Calculated properties

| compound | case | method | remark | shortest bond length Mo-Cl [Å] | longest bond length Mo-Cl [Å] | shortest bond length Mo-Cu (to the surface) [Å] | longest bond length Mo-Cu (to the surface) [Å] | height above the adsorbate-free surface's top heavy atom [Å] |
|---|---|---|---|---|---|---|---|---|
| clean Cu(111) | Mo atom (in Cl3Mo; bonded to 3 Cl, and to 4 Cu of the surface) of the adsorbed product of the step MoCl4* → MoCl3* + Cl* (earlier: MoCl5 dissociates at its bond to Cl), adsorbed at a surface density of 1.14 × 10¹⁴ per cm² | r2SCAN+rVV10 | the product may have lower forms | 2.33 | 2.42 | 2.39 | 3.08 | 2.1 |